DFT results

With r2SCAN+U, we obtain for V₃O₅F in Amm2, orthorhombic a shortest V–O distance of 1.73 Å and a shortest V–F distance of 2.03 Å.
Calculations on C₄H₅CuN₂S₃ in P2₁/c, monoclinic with r2SCAN+rVV10 yield a shortest N–H distance of 1.02 Å, a shortest C–H distance of 1.09 Å, a shortest C–N distance of 1.18 Å, a shortest C–S distance of 1.64 Å and a shortest Cu–N distance of 1.91 Å.